Calculated properties

BaCaF4 (space group P4/mmm) by r²SCAN → wavenumber of the highest-lying longitudinal polar phonon 410 cm⁻¹
SrCa4Se5 (space group C2/m) by r²SCAN and r²SCAN+rVV10 → wavenumber of the highest-lying longitudinal polar phonon 260 cm⁻¹
Ca2LaAgF8 (space group I4/mmm) by r²SCAN → wavenumber of the highest-lying longitudinal polar phonon 442 cm⁻¹
germanium diarsenide (space group Pbam) by r²SCAN and r²SCAN+rVV10 → wavenumber of the highest-lying longitudinal polar phonon 300 cm⁻¹
PtAs2 (space group Pa-3) by r²SCAN → wavenumber of the highest-lying longitudinal polar phonon 253 cm⁻¹
BaVF5 (space group C2/c) by r²SCAN+U and HSE06 → wavenumber of the highest-lying longitudinal polar phonon 671 cm⁻¹
AgInGeS4 (space group I-4) by r²SCAN → wavenumber of the highest-lying longitudinal polar phonon 403 cm⁻¹
Ba3LaBiS6 (space group R-3c) by r²SCAN and r²SCAN+rVV10 → wavenumber of the highest-lying longitudinal polar phonon 292 cm⁻¹
natisite-type lithium vanadyl silicate by r²SCAN+U and HSE06 → wavenumber of the highest-lying longitudinal polar phonon 1064 cm⁻¹
CaY3Ti4O12 (space group P1) by r²SCAN+U and HSE06 → wavenumber of the highest-lying longitudinal polar phonon 722 cm⁻¹
MgFe2PdO6 (space group R3) by r²SCAN+U and HSE06 → wavenumber of the highest-lying longitudinal polar phonon 690 cm⁻¹
Ga2AlTe3 (space group C2/m) by r²SCAN and r²SCAN+rVV10 → wavenumber of the highest-lying longitudinal polar phonon 373 cm⁻¹
Ba2CrNbO6 (space group P6_3/mmc) by r²SCAN+U and PBEsol+U → wavenumber of the highest-lying longitudinal polar phonon 804 cm⁻¹
La2Cu2O2TeSe (space group P4mm) by r²SCAN → wavenumber of the highest-lying longitudinal polar phonon 526 cm⁻¹
Ag4ZrS4 (space group I-42m) by r²SCAN → wavenumber of the highest-lying longitudinal polar phonon 394 cm⁻¹
LiBr·H2O (space group Cmcm) by r²SCAN → wavenumber of the highest-lying longitudinal polar phonon 3577 cm⁻¹